Formula & Case & Theory & Remark & Mean bond length of peroxide O bound to 3 cations (at the polarization's positive face) [Å] & Mean Bader charge of peroxide O bound to 3 cations (at the polarization's positive face) [e] \\
\hline
slab model of the orthorhombic Pca21 Hf$_{0.5}$Zr$_{0.5}$O$_2$ (011) surface (free-standing, 8 cation layers) & polar axis c, Hf and Zr in alternate planes, with 3 × (O added as a peroxide) on each face per 37 Å² cell & r2SCAN+rVV10 & not checked against measurements & 2.22 & -0.78 \\